Task: estimate the HSE06 result for a (110) slab of NbVO4 [No. 109] (4.7 Å thick layer).
Answer: net spin moment 0.33 μ_B/atom